Simulation summary

According to rev-vdW-DF2, CH3 adsorbed on Rh(211) precovered with 1.7 (EtCp) per nm² (1.78 nm² cell) has a d_min(C–Rh), adsorbate C to surface Rh of 2.10 Å, a d_min(H–Rh), adsorbate H to surface Rh of 1.93 Å and a largest C-H bond length inside the adsorbate of 1.15 Å.